DFT results

According to PBEsol + Landauer transport, the Pd3Si-terminated Fe2P-type Pd2Si(0001) / 7.4 O atoms per nm² / Pd3Si2-terminated Fe2P-type Pd2Si(0001) junction (layers listed bottom to top, parallel close-packed rows, the two electrodes aligned) (remark: the same calculation in r2SCAN missed its lab check on sharp joins of pure metals; an idealized interface; may not be converged; a lower structure may exist) has a resistance-area product of 3.68 fΩ m², a mean reflection coefficient for electrons of 63.5 % and a ballistic Landauer conductance per unit area of 0.1726 ×10¹⁵ S/m².

According to PBEsol + Landauer transport, the Σ41 (540)[001] symmetric tilt grain boundary in fcc Au (remark: the same calculation in r2SCAN missed its lab check; may depend on the cell's size) has a resistance-area product of 0.104 fΩ m², a mean reflection coefficient for electrons of 8.52 % and a ballistic Landauer conductance per unit area of 0.8214 ×10¹⁵ S/m².

At the LAK + Landauer transport level, the (40-43) twin grain boundary in WC-structured TaN (remark: the same calculation in r2SCAN missed its lab check on pure metals' clean boundaries; a lower structure may exist; sensitive to the cell, as the crystal has few channels) shows a resistance-area product of 128 fΩ m², a mean reflection coefficient for electrons of 77.0 % and a ballistic Landauer conductance per unit area of 0.006028 ×10¹⁵ S/m².

At the LAK + Landauer transport level, the L12 Al3Sc(111) / one sheet of h-BN / L12 Al3Sc(111) junction (listed from the bottom up, matched at 3:16:3 surface cells, each crystal's close-packed rows turned from the last one's by 30° then 30°, the two leads aligned, taking the sheet's zigzag rows) (remark: the same calculation in r2SCAN missed its lab check on sharp joins of pure metals; an idealized interface; may not be converged) shows a resistance-area product of 42.1 fΩ m², a mean reflection coefficient for electrons of 95.8 % and a ballistic Landauer conductance per unit area of 0.02273 ×10¹⁵ S/m².